Calculated properties

We ran r²SCAN on HSE06 geometries on the N self-interstitial next to a Sc atom occupying a Ga lattice site in wurtzite gallium nitride (charge +1, spin 1, about Cs symmetry, nucleus: Ga with 4 N at 1.90 to 1.93 Å, 1.93 Å from the atom with the most spin) (remark: the isotropic part lacks core polarization; in a test radical the isotropic part was over 25% off the all-electron value) and found that its isotropic ⁶⁹Ga hyperfine coupling a is 45.0 MHz and its axial ⁶⁹Ga hyperfine coupling b (A∥ = a + 2b) is 13.7 MHz.
We ran DD-PBE0 on HSE06 geometries on a Mg atom occupying a Ga lattice site next to a Ge atom occupying a Ga lattice site in beta-gallium oxide [C2/m] (charge +1, spin 1/2, on the Ga site with 4 O at a mean 1.84 Å and the Ga site with 6 O at a mean 2.00 Å, about C1 symmetry, nucleus: Ga with 4 O at 1.82 to 1.90 Å, 1.9 Å from the atom with the most spin, the lower in isotropic coupling's size of 2 such) (remark: the isotropic part lacks core polarization) and found that its isotropic ⁶⁹Ga hyperfine coupling a is -55.7 MHz and its axial ⁶⁹Ga hyperfine coupling b (A∥ = a + 2b) is -0.72 MHz.